At the r²SCAN level, RhPtZn2 in P4/mmm shows a magnetization M of 0.0 μB/atom.
At the r2SCAN+rVV10 level, Gd2SnO5 in R3m (remark: the magnetic order is undecided) shows a magnetization M of 0.0 μB/atom.
At the r²SCAN level, Co3RhSi2 in R-3m (remark: the magnetic order is undecided) shows a magnetization M of 0.5 μB/atom.
At the r²SCAN level, GaRuO4 in I-4m2, tetragonal shows a magnetization M of 0.0 μB/atom.